As₅N₂S₈Cl₅ (P1)
functional: r2SCAN+D4
ρ: 2.68 g/cm3
decomposition energy ΔEd (compound minus competing phases): 207 meV per atom

β-Sb₂O₃
functional: r²SCAN
ρ: 5.66 g/cm3
decomposition energy ΔEd (compound minus competing phases): -55 meV per atom
cohesive energy per atom: 4.13 eV atom⁻¹
measured: density 5.67 g/cm³ (orthorhombic (valentinite), 298 K); Sb2O3 (phase not stated): cohesive energy 4.14 eV per atom (heats of formation)

La₃SbTe₃ (C2)
functional: r²SCAN
ρ: 6.66 g/cm3
decomposition energy ΔEd (compound minus competing phases): -7 meV per atom
cohesive energy per atom: 4.81 eV atom⁻¹

Ca₆N (P-3m1)
functional: r2SCAN+rVV10
ρ: 1.80 g/cm3
decomposition energy ΔEd (compound minus competing phases): 32 meV per atom
cohesive energy per atom: 2.95 eV atom⁻¹
electronic density of states at the Fermi level N(EF): 0.52 per eV per atom